gaseous Nb(NtBu)(NEt2)2⁺, singlet, rearranged, cation of: (tert-butylimido)bis(diethylamido)niobium
functional: ωB97X-D3(BJ)
shortest Nb-N distance: 1.730 Å

methylated a-SiO2 (SiOCH model) with 2.8 Si-CH3 and 1.4 OH per nm², MoF6 adsorbed, at a gas pressure of 10 Pa, in a 1.45 nm² simulation cell
functional: transition-state theory on rev-vdW-DF2//r2SCAN+rVV10
remark: not checked against measurements; one patch of a glass that a learned potential made; the slab may have a lower form
log10 of the equilibrium fractional coverage by the intact molecule, ignoring reactions (250 °C): -8.6